{"compound": "trigonal Ca1 F6 Zn2", "space_group": "P3̄1m", "method": "r2SCAN+U, scaled to measurement", "Mn²⁺ emission energy (r2SCAN+U) [eV]": 2.02}